Calculated properties

otherwise hydrogen-covered silicon (110) face, band of the Ge-Si stretch of SiH3 bonded to Ge (mixed with the motion of the slab's own bonds; one mode per cell) at the reacting site before the step SiH3* → SiH* + H2(g) (at two bonded surface atoms (Ge-SiH3 and Ge-H)), 1.3 nm² supercell / r2SCAN+rVV10 (remark: not checked against measurements; this method's intensities are noisy on Si and Ge, and weak ones by twofold or more) / out-of-plane IR intensity per cell 0.0 km/mol